Calculated properties

Compound  Space group  System  Method  Remark  Result
Hg4Zn3Se2Te5  R3m  -  PET-OMAD-S (machine-learned potential)  -  min. optical phonon freq. at Γ (imag. as negative) 14.31 cm-1
Sc2InAl2N5  R-3m  -  SCAN  doubtful: it includes the strain energy of another functional's geometry  formation energy from the elements -1.4 eV per atom
CsBiS2  R-3m  -  TASK  -  average electron effective mass 0.32 m_e
In4SSe3Te2  R3m  -  rVV10  -  min. optical phonon freq. at Γ (imag. as negative) -55.21 cm-1
TaWNi  Ima2  -  HSE06  -  D(E) averaged from about 0.4 eV below to about 0.4 eV above EF 0.500 states/eV per atom; highest zone-center phonon frequency of the computed cell 370.4 cm-1; formation energy referenced to the I4/mcm phases of W2Ni and Ta2Ni -29.28 meV atom⁻¹
AlIn3AsSb3  Pmm2  -  HISS+SOC  -  theoretical Eg 0.7 eV
SnZn4SSe4  R3m  -  HSE12s  -  theoretical minimum direct band gap 1.288 eV; directionally averaged hole effective mass (harmonic mean) 0.451 m_e
InBiCl6  P312  -  HSE06+D3  -  min. optical phonon freq. at Γ (imag. as negative) 37.08 cm-1
TiIrCoAl  F-43m  at 8 GPa  WC  -  average Fermi velocity 3.322 10⁵ m/s; maximum atom-resolved spin moment 0.882 Bohr magnetons
ZrPtSe2Te2  P3m1  -  HSE06+D3(BJ)  -  atomic volume 24 Å3/atom
YScV2O8  I-4m2  -  r2SCAN  -  directionally averaged hole effective mass (harmonic mean) 4.080 m_e; isotropic shear modulus μ (Hill approximation) 56.51 GPa; Hill-averaged Young's modulus 150.7 GPa; highest zone-center phonon frequency of the computed cell 941.1 cm-1; formation energy referenced to the I41/amd phases of YVO4 and ScVO4 15.57 meV atom⁻¹; ν_VRH 0.333
PtRh2  I4/mmm  -  r2SCAN  -  intrinsic resistivity at 300 K 7 uOhm cm